First-principles data

1. FeBr3 (R-3), at 300 K: r2SCAN+U+rVV10 frequency below which heat is carried (50%) 36 cm-1, frequency below which heat is carried (90%) 90 cm-1
2. CuPt-type In<sub>0.5</sub>Ga<sub>0.5</sub>P, at 300 K: DFT (r2SCAN) frequency below which heat is carried (50%) 60 cm-1, frequency below which heat is carried (90%) 99 cm-1
3. Ga2 O6 Sr3 (#139), at 600 K: DFT (r2SCAN) frequency below which heat is carried (50%) 79 cm-1, frequency below which heat is carried (90%) 349 cm-1
4. Al1 Ni1 S7 Y3 (#173), at 300 K: DFT (r2SCAN) frequency below which heat is carried (50%) 43 cm-1, frequency below which heat is carried (90%) 99 cm-1
5. Ba3 O9 Pt1 Ru1 Y1 (#12), at 600 K: DFT (r2SCAN) frequency below which heat is carried (50%) 51 cm-1, frequency below which heat is carried (90%) 231 cm-1
6. Mn2 Mo1 P12 (#15), at 300 K: DFT (r2SCAN) frequency below which heat is carried (50%) 114 cm-1, frequency below which heat is carried (90%) 207 cm-1
7. Ca2W3O8 (Cm), at 600 K: r2SCAN+U frequency below which heat is carried (50%) 58 cm-1, frequency below which heat is carried (90%) 140 cm-1
8. Br3 Cs1 Mn1 (#194), at 300 K: r2SCAN+U+rVV10 frequency below which heat is carried (50%) 45 cm-1, frequency below which heat is carried (90%) 148 cm-1
9. tetragonal PdF<sub>2</sub>, at 300 K: DFT (r2SCAN) frequency below which heat is carried (50%) 69 cm-1, frequency below which heat is carried (90%) 147 cm-1
10. Cr5 Cu1 Se8 (#216), at 300 K: DFT (r2SCAN) frequency below which heat is carried (50%) 44 cm-1, frequency below which heat is carried (90%) 92 cm-1
11. Cu1 O4 Se1 (#15), at 300 K: DFT (r2SCAN) frequency below which heat is carried (50%) 49 cm-1, frequency below which heat is carried (90%) 184 cm-1
12. O4 Pr1 Sb1 (#14), at 300 K: DFT (r2SCAN) frequency below which heat is carried (50%) 57 cm-1, frequency below which heat is carried (90%) 220 cm-1
13. Al2 C1 O1 (#115), at 600 K: DFT (r2SCAN) frequency below which heat is carried (50%) 191 cm-1, frequency below which heat is carried (90%) 359 cm-1
14. Li5NbO5 (C2/c), at 300 K: DFT (r2SCAN) frequency below which heat is carried (50%) 73 cm-1, frequency below which heat is carried (90%) 205 cm-1
15. Ba2CaCuMn2F14 (C2/c), at 300 K: r2SCAN+U frequency below which heat is carried (50%) 40 cm-1, frequency below which heat is carried (90%) 167 cm-1
16. Mo1 N2 (#187), at 600 K: DFT (r2SCAN) frequency below which heat is carried (50%) 157 cm-1, frequency below which heat is carried (90%) 277 cm-1